First-principles data

Within DFT-r2SCAN, GaZn2CoLa (P4/mmm) is found to have a mean-field critical temperature of 100 K and a paramagnetic Curie temperature θ_p of 100 K.